Calculations on the (Hᵢ + Hᵢ) complex in monoclinic HfO₂ in P2₁/c (total spin moment of 1 μB in the +1 charge state and 0 μB in the 0 charge state, with a metastable structure in the +1 charge state) with HSE06 + one-dimensional multiphonon theory (remark: one charge is never the lowest (negative U); one vibration describes it poorly; the host also self-traps holes; from an extrapolated curve; other routes probably dominate; such values missed their lab check badly, and real capture can be far faster) yield a direct multiphonon hole capture cross-section at 300 K, charge state 0 of 8.6e-19 cm², a direct multiphonon hole capture cross-section at 150 K, charge state 0 of 8e-19 cm², a direct multiphonon hole capture cross-section at 450 K, charge state 0 of 1.2e-18 cm², a Cp (300 K, direct multiphonon capture, defect charge q = 0 before capture) of 5.7e-12 cm³/s and a local Arrhenius activation energy of the cross-section for capturing a hole at charge 0, near 300 K of 0.02 eV.
With DD-r2SCAN + one-dimensional multiphonon theory with HSE06 coupling, we obtain for the (V_Ga + B_Ga) complex in wurtzite GaN in P6₃mc (M_tot = 2 μ_B at q = -1, M_tot = 1 μ_B at q = -2) (remark: from an extrapolated curve; other routes probably dominate; such values missed their lab check badly, and real capture can be far faster) a direct multiphonon hole capture cross-section at 300 K, charge state -2 of 3.8e-22 cm².
Calculations on the (Hᵢ + C_Si) complex in 4H-CSi (at the k site of Si, total magnetic moment 1 μ_B for q = 0 and 0 μ_B for q = -1) with r2SCAN + one-dimensional multiphonon theory with HSE06 coupling (remark: other routes probably dominate; depends on where the coupling is taken; such values missed their lab check badly, and real capture can be far faster) yield a direct multiphonon hole capture cross-section at 300 K, charge state -1 of 2.9e-20 cm².
Calculations on As on N's site in β-Si3N4 in P63/m (on the N site with 3 Si neighbours at a mean 1.74 Å, net spin 0 μB at charge -2 and 1 μB at charge -3) with r2SCAN + one-dimensional multiphonon theory with HSE06 coupling (remark: it has rearranged away from the named sites; one charge is never the lowest (negative U); the repulsion is overstated; such values missed their lab check badly, and real capture can be far faster) yield a direct non-radiative multiphonon capture cross-section for electrons at 300 K, defect initially in charge state -2 of 5e-22 cm².